DFT results

According to DD-PBE0, H interstitial defect in amorphous SnO2 (156-atom sample no. 2, Fermi level at the conduction band minimum, against ½H2) (remark: a learned potential made the glass; not checked against measurements; includes a lasting rearrangement of the glass) has a ΔE_f of OH adjacent to two trapped electrons at its lowest-energy site (q = -1) of -1.08 eV.